Calculated properties

We ran PET-OMAD-S (machine-learned potential) on Ge2SiN4 (#122) ([001] axis strained uniaxially by +2%) and found that its cell volume per atom is 10.8 Å³/atom.